Simulation summary

DFT (PBEsol) gives Mn₃Rh [Pm3̄m] (+0.75% biaxial strain in the (001) plane) (remark: doubtful) a density of 9.561 g/cm³, a mean distance to the nearest neighbour of 2.530 Å, a shortest distance from Mn to its first shell of neighbours of 2.530 Å, a longest distance from Mn to its first shell of neighbours of 2.549 Å and a strain normal to the (001) plane of 2.217 %.
DFT (r2SCAN) predicts that CoAl₃ [Cmcm] has a density of 4.338 g/cm³, a mean distance to the nearest neighbour of 2.516 Å, a lattice constant a of 7.356 Å, a lattice constant b of 7.857 Å, a lattice constant c of 3.706 Å and a mean distance from the Co site to its 12 nearest neighbours of 2.648 Å.
DFT (r2SCAN) predicts that Ru₃Rh [Pm3̄m] has a density of 12.38 g/cm³, a mean distance to the nearest neighbour of 2.680 Å, a lattice constant a of 3.791 Å, a mean distance from Rh to its 12 nearest neighbours of 2.680 Å and a mean distance from Ru to its 12 nearest neighbours of 2.680 Å.
DFT (r2SCAN) predicts that Nb₂PtPd [P4/mmm] has a density of 12.55 g/cm³, a mean distance to the nearest neighbour of 2.806 Å, a lattice constant a of 3.968 Å, a lattice constant c of 4.097 Å and a mean distance from the Pd site to its 12 nearest neighbours of 2.836 Å.
DFT (PBEsol) predicts that ZrIrAgAl [F4̄3m] has a density of 10.50 g/cm³, a mean distance to the nearest neighbour of 2.780 Å, a lattice constant a of 6.419 Å and a mean distance from the Ag site to its 8 nearest neighbours of 2.780 Å.
DFT (r2SCAN) gives Si₄GeC₃ [P4̄3m] (-0.8% biaxial strain in the (001) plane) a density of 3.664 g/cm³, a mean distance to the nearest neighbour of 1.987 Å, a shortest distance from C to its first shell of neighbours of 1.958 Å, a longest distance from C to its first shell of neighbours of 1.961 Å and a strain normal to the (001) plane of 0.547 %.
HSE06+D3 gives Y₂H₂Se₃S [Pm] a density of 3.854 g/cm³, a mean distance to the nearest neighbour of 2.114 Å, a lattice constant a of 5.499 Å, a lattice constant b of 4.124 Å, a lattice constant c of 8.526 Å and a β of the conventional cell of 90.24 °.
DFT (r2SCAN) gives Al5P3Se3 [Pmm2] a density of 3.112 g/cm³, a mean distance to the nearest neighbour of 2.364 Å, a lattice constant a of 3.867 Å, a lattice constant b of 11.60 Å, a lattice constant c of 5.529 Å and a mean distance from the P site to its 4 nearest neighbours of 2.376 Å.
DFT (r2SCAN) predicts that InGa2Al3As4Sb2 [Cm] has a density of 4.717 g/cm³, a mean distance to the nearest neighbour of 2.511 Å, a lattice constant a of 15.50 Å, a lattice constant b of 4.167 Å, a lattice constant c of 9.957 Å and a β of the conventional cell of 105.9 °.
DFT (r2SCAN) gives Ta₃MoAl₂C₂ [P3m1] a density of 10.61 g/cm³, a mean distance to the nearest neighbour of 2.317 Å, a lattice constant a of 3.068 Å, a lattice constant c of 13.75 Å and a mean distance from the Ta site to its 3 nearest neighbours of 2.173 Å.
DFT (r2SCAN) predicts that KLiTlTaSe4 [I222] has a density of 5.503 g/cm³, a mean distance to the nearest neighbour of 2.684 Å, a lattice constant a of 6.806 Å, a lattice constant b of 8.081 Å, a lattice constant c of 8.200 Å and a mean distance from the Li site to its 4 nearest neighbours of 2.716 Å.
hybrid DFT (HSE06) gives lead niobate [C2/m] a density of 6.080 g/cm³, a mean distance to the nearest neighbour of 1.934 Å, a lattice constant a of 10.01 Å, a lattice constant b of 3.850 Å, a lattice constant c of 7.591 Å and a β of the conventional cell of 114.0 °. As measured, PbNb2O6 (phase not stated) has a density of 6.6 g/cm³ (298 K).
DFT (r2SCAN) gives In₄AlGaAs₄Sb₂ [P1] a density of 5.338 g/cm³, a mean distance to the nearest neighbour of 2.565 Å, a lattice constant a of 7.478 Å, a lattice constant b of 7.478 Å, a lattice constant c of 7.479 Å and a mean distance from Al to its 4 nearest neighbours of 2.540 Å.
DFT (r2SCAN) predicts that Ta₅V [Cmmm] has a density of 15.26 g/cm³, a mean distance to the nearest neighbour of 2.778 Å, a lattice constant a of 4.623 Å, a lattice constant b of 13.77 Å, a lattice constant c of 3.266 Å and a mean distance from the V site to its 8 nearest neighbours of 2.781 Å.
DFT (r2SCAN) predicts that Fe₃PbSb₂ [P6̄m2] has a density of 8.670 g/cm³, a mean distance to the nearest neighbour of 2.689 Å, a lattice constant a of 5.412 Å, a lattice constant c of 4.668 Å and a mean distance from the Sb site to its 6 nearest neighbours of 2.741 Å.
HSE06+D3 gives TeI₃ [Cm] a density of 4.715 g/cm³, a mean distance to the nearest neighbour of 2.845 Å, a lattice constant a of 7.573 Å, a lattice constant b of 12.67 Å, a lattice constant c of 7.988 Å and a β of the conventional cell of 110.9 °.
DFT (r2SCAN) predicts that Ca₄AuGa [P4/mmm] has a density of 3.948 g/cm³, a mean distance to the nearest neighbour of 3.126 Å, a lattice constant a of 3.658 Å, a lattice constant c of 13.42 Å and a mean distance from the Ca site to its first shell of neighbours of 3.313 Å.
DFT (PBEsol) predicts that CuTlGeS4 [I-4] has a density of 4.964 g/cm³, a mean distance to the nearest neighbour of 2.290 Å, a lattice constant a of 5.599 Å, a lattice constant c of 10.01 Å and a mean distance from the Tl site to its 4 nearest neighbours of 2.564 Å.
DFT (r2SCAN) gives MoPtO₄ [I4₁md] a density of 8.763 g/cm³, a mean distance to the nearest neighbour of 1.970 Å, a lattice constant a of 6.535 Å, a lattice constant c of 6.301 Å and a mean distance from the Mo site to its 6 nearest neighbours of 1.984 Å.
DFT (PBEsol) gives Co₂Pt₂Al [C2/m] a density of 13.74 g/cm³, a mean distance to the nearest neighbour of 2.534 Å, a lattice constant a of 8.096 Å, a lattice constant b of 3.762 Å, a lattice constant c of 5.689 Å and a β of the conventional cell of 131.7 °.
DFT (r2SCAN) predicts that Sc2Se [P63mc] has a density of 4.121 g/cm³, a mean distance to the nearest neighbour of 2.688 Å, a lattice constant a of 3.637 Å, a lattice constant c of 11.88 Å and a mean distance from the Se site to its 6 nearest neighbours of 2.689 Å.
hybrid DFT (HSE06) gives Li₆PN [P6̄m2] (1 + 1 superlattice) a density of 1.567 g/cm³, a mean distance to the nearest neighbour of 2.166 Å, a lattice constant a of 3.923 Å, a lattice constant c of 6.887 Å, a mean distance from P to its 11 nearest neighbours of 2.489 Å and a mean distance from N to its 11 nearest neighbours of 2.363 Å.
hybrid DFT (HSE06) predicts that In₃GaBNP₄ [Cm] has a density of 4.904 g/cm³, a mean distance to the nearest neighbour of 2.139 Å, a lattice constant a of 12.03 Å, a lattice constant b of 3.798 Å, a lattice constant c of 9.360 Å and a β of the conventional cell of 116.9 °.
hybrid DFT (HSE06) predicts that Cd₂BiSbO₆ [R3̄] has a density of 7.915 g/cm³, a mean distance to the nearest neighbour of 2.069 Å, a lattice constant a of 5.750 Å, a lattice constant c of 14.32 Å and a mean distance from the Cd site to its 6 nearest neighbours of 2.408 Å.